DFT results

crystal	system	method	remark	result
reaction of SiH₂Cl₂ with Si₂H₆ to form SiH₃SiH₂Cl and SiH₃Cl in the gas phase	-	r2SCAN-D4//ωB97X-D3(BJ)	not checked against measurements	reaction enthalpy at 298 K 10.2 kJ/mol
the gas-phase ligand exchange SiH3N(CH3)2 + BH3 → SiH4 + BH2N(CH3)2	-	PW6B95-D3(BJ)//ωB97X-D3(BJ)	not checked against measurements	reaction enthalpy at 298 K -129.0 kJ/mol
the gas-phase silylation Pt(CH2CHCH2)2 + SiH4 → Pt(CH2CHCH2)(SiH3) + CH3CHCH2	-	ωB97M-V//ωB97X-D3(BJ)	not checked against measurements	reaction enthalpy at 298 K 56.5 kJ/mol; Gibbs energy of reaction at 100 °C and 1 bar 29.0 kJ/mol; Gibbs energy of reaction at 200 °C and 1 bar 22.3 kJ/mol; Gibbs energy of reaction at 300 °C and 1 bar 15.8 kJ/mol; Gibbs energy of reaction at 400 °C and 1 bar 9.4 kJ/mol
gas-phase reaction Hf(OEt)4 + H2O → Hf(OH)(OEt)3 + EtOH	-	r2SCAN-D4//PBE0-D3(BJ)	not checked against measurements	reaction enthalpy at 298 K 9.4 kJ/mol
gas-phase reaction HfCpCl3 + Si(OH)(NH2)3 → Hf(OSi(NH2)3)CpCl2 + HCl	second reactant: a molecular model of a silanol on nitride; surface modeled: silicon nitride	PBE0-D3(BJ)//ωB97X-D3(BJ)	not checked against measurements	reaction enthalpy at 298 K -2.4 kJ/mol
gas-phase reaction RuF3 → RuF2 + F	-	RPBE//PBE0-D3(BJ)	not checked against measurements; spin-orbit coupling is treated only roughly	reaction enthalpy at 298 K 339.5 kJ/mol
gas-phase reaction W(O)Et4 → W(O)HEt3 + C2H4	-	r2SCAN-D4//PBE0-D3(BJ)	not checked against measurements	reaction enthalpy at 298 K 85.4 kJ/mol
the gas-phase reaction HfI4 + SiH(OSiH3)3 → Hf(Si(OSiH3)3)I3 + HI	second reactant: a molecular model of a hydride; surface modeled: silica	ωB97M-V//ωB97X-D3(BJ)	not checked against measurements; the new group bends back onto the metal, which a surface may not allow	reaction enthalpy at 298 K 183.6 kJ/mol; Gibbs energy of reaction at 100 °C and 1 bar 194.8 kJ/mol; Gibbs energy of reaction at 200 °C and 1 bar 197.1 kJ/mol; Gibbs energy of reaction at 300 °C and 1 bar 199.1 kJ/mol; Gibbs energy of reaction at 400 °C and 1 bar 200.9 kJ/mol
gas-phase reaction SiCl3CH3 → CH3 + SiCl3	-	RPBE//PBE0-D3(BJ)	not checked against measurements	reaction enthalpy at 298 K 338.2 kJ/mol
gas-phase reaction Si(OCH3)3(CH2CH2CH3) + Si(O)(OSiH3)2 → Si(OCH3)(OSiH3)2(OSi(OCH3)2(CH2CH2CH3))	second reactant: a molecular model of a silanone, which is an Si=O; surface modeled: silica	PBE0-D3(BJ)//ωB97X-D3(BJ)	not checked against measurements	reaction enthalpy at 298 K -338.4 kJ/mol
gas-phase reaction Lu(NEt2)3 → LuH(NEt2)2 + EtN=CHMe	-	ωB97M(2)//PBE0-D3(BJ)	not checked against measurements	reaction enthalpy at 298 K 178.5 kJ/mol
the gas-phase reaction ZrCl4 → ZrCl3 + Cl	-	optB88-vdW//PBE0-D3(BJ)	not checked against measurements	reaction enthalpy at 298 K 481.2 kJ/mol
the gas-phase abstraction AlH(CH3)2 + Cl → AlH(CH2)(CH3) + HCl	-	CCSD(T)//ωB97X-D3(BJ)	-	reaction enthalpy at 298 K -19.9 kJ/mol
gas-phase reaction Zr(OMe)3(OiPr) → ZrH(OMe)3 + Me2CO	-	ωB97M(2)//PBE0-D3(BJ)	not checked against measurements	reaction enthalpy at 298 K 217.1 kJ/mol
gas-phase reaction PtMe2(cod) + H2 → PtHMe(cod) + CH4	cod: 1,5-cyclooctadiene	r2SCAN-D4//PBE0-D3(BJ)	not checked against measurements	reaction enthalpy at 298 K -50.3 kJ/mol
bimolecular gas-phase addition step HCHO + MoO₂I₂ → Mo(HCOO)(OH)I₂	-	PBE0-D3(BJ)//ωB97X-D3(BJ)	not checked against measurements	reaction enthalpy at 298 K -61.4 kJ/mol
gas-phase formation of Mo(CH₃O)Cl₄ and HCl from MoCl₅ and CH₃OH by protonolysis	-	ωB97M-V//ωB97X-D3(BJ)	this method missed its lab check on transition metals' reaction enthalpies	reaction enthalpy at 298 K -48.6 kJ/mol; Gibbs energy of reaction at 100 °C and 1 bar -44.5 kJ/mol; Gibbs energy of reaction at 200 °C and 1 bar -43.1 kJ/mol; Gibbs energy of reaction at 300 °C and 1 bar -41.7 kJ/mol; Gibbs energy of reaction at 400 °C and 1 bar -40.4 kJ/mol
ZrCl₄ + SiCl₂ → Zr(SiCl₃)Cl₃ (insertion, gas phase)	-	CCSD(T)//ωB97X-D3(BJ)	the same calculation in ωB97M-V missed its lab check on transition metals' reaction enthalpies; the bond is only partly broken in the product	reaction enthalpy at 298 K -41.3 kJ/mol
vapor-phase conversion of Ni(CO)₃ into Ni(SiH₂Cl)Cl(CO)₃ via SiH₂Cl₂ oxidative addition	-	PBE0-D3(BJ)//ωB97X-D3(BJ)	the same calculation in ωB97M-V missed its lab check on transition metals' reaction enthalpies; a species has a lower, rearranged form; the path may end in a higher isomer of the product	reaction enthalpy at 298 K 60.3 kJ/mol
bimolecular gas-phase addition step SiH₄ + WOF₄ → WH(SiH₃O)F₄	-	PBE0-D3(BJ)//ωB97X-D3(BJ)	not checked against measurements	reaction enthalpy at 298 K 14.3 kJ/mol
gas-phase reaction MoOF4 + Si(NH2)(OSiH3)3 → Mo(OSi(OSiH3)3)(NH2)F4	second reactant: a molecular model of an amino group on oxide; surface modeled: silicon oxynitride	r2SCAN-D4//ωB97X-D3(BJ)	not checked against measurements	reaction enthalpy at 298 K -32.0 kJ/mol
gas-phase formation of Zn(NH₂NH)(CH₃) and CH₄ from Zn(CH₃)₂ and N₂H₄ by protonolysis	-	PW6B95-D3(BJ)//ωB97X-D3(BJ)	-	reaction enthalpy at 298 K -33.2 kJ/mol
gas-phase reaction Rh(CH2CHCH2)3 → Rh(CH2CHCH2) + CH2CHCH2CH2CHCH2	-	PBE0-D3(BJ)	not checked against measurements	reaction enthalpy at 298 K 214.2 kJ/mol; reaction entropy at 298 K and 1 bar 207 J/(mol K)
gas-phase reaction SnCl3(NiPr2) → SnCl3(NHiPr) + propene	-	r2SCAN-D4//PBE0-D3(BJ)	not checked against measurements	reaction enthalpy at 298 K 65.1 kJ/mol